Simulation summary

| Compound | System | Method | Result |
|---|---|---|---|
| clean Si(001)-(2×1) surface | reaction SiH2Br2(g) → SiH2Br* + Br* (dissociative adsorption; the two halves go to the two atoms of one dimer) at whichever two nearby dimer atoms give the lowest path (bare Si and bare Si), 2.36 nm² cell | r2SCAN+rVV10 | bond distance of the new Si-Si bond in the product state 2.34 Å; Br-Si bond length of the newly formed bond in the product 2.25 Å |
| stepped 4H-SiC(000-1) surface with bilayer steps, H-terminated except at the reaction site | reaction SiH4(g) → SiH3* + H* (dissociative adsorption) at two neighbouring atoms of a step's edge (bare Si and bare Si), 2.62 nm² cell | r2SCAN+rVV10 | bond distance of the new Si-Si bond in the product state 2.38 Å; H-Si bond length of the newly formed bond in the product 1.49 Å |
| adsorbate-free Si(001)-2×1 with one Ge atom on the nearest crystallographically similar top site not bonded to the site | reaction SiH2Cl2(g) → SiHCl2* + H* (dissociative adsorption) at the two atoms of one dimer (bare Si and bare Si), 2.36 nm² cell | r2SCAN+rVV10 | bond distance of the new Si-Si bond in the product state 2.32 Å; H-Si bond length of the newly formed bond in the product 1.49 Å |